Within PBE, tetragonal SrCaHfTaO$_6$ (space group I$\bar{4}$, tetragonal) (remark: doubtful: it includes the strain energy of another functional's geometry) is found to have an energy of formation of -3.12 eV per atom.